Calculations on a surface Hf atom (bonded to 3 O and 4 F, and to O of the adsorbate; 2.1 Å below the adsorbate-free surface's top heavy atom) beside intact adsorbed acetic acid on fluorinated (-111) surface of monoclinic HfO2 with 18.3 F atoms per nm² (adsorbate coverage of 0.76 per nm²) with r2SCAN ΔSCF on r2SCAN+rVV10 geometries (remark: its lab check passed, but had no case like this; the surface is metastable, as it has a lower form; its calibration, in a metal, may not carry over; a bond of the surface opens; less sure for a transition metal in a compound) yield a Hf 4f7/2 BE (vs. E_vac of the adsorbate-free surface, one-point calibration to experiment) of 24.85 eV.